Calculated properties

compound, symmetry, functional, remark, result
NSe2, "P1, no. 1", r2SCAN and r2SCAN+rVV10, signs depend on the cell's orientation, linear EO (Pockels) coefficient r43 1.22 pm/V; linear EO (Pockels) coefficient r33 -1.18 pm/V; linear EO (Pockels) coefficient r41 -1.08 pm/V; linear EO (Pockels) coefficient r31 -0.81 pm/V; linear EO (Pockels) coefficient r53 -0.60 pm/V; linear EO (Pockels) coefficient r51 -0.27 pm/V
HgGeSe, "Pmn21, no. 31", r2SCAN and r2SCAN+rVV10, signs depend on the cell's orientation, linear EO (Pockels) coefficient r33 8.35 pm/V; linear EO (Pockels) coefficient r13 2.70 pm/V; linear EO (Pockels) coefficient r23 0.66 pm/V; linear EO (Pockels) coefficient r42 0.26 pm/V; linear EO (Pockels) coefficient r51 -0.09 pm/V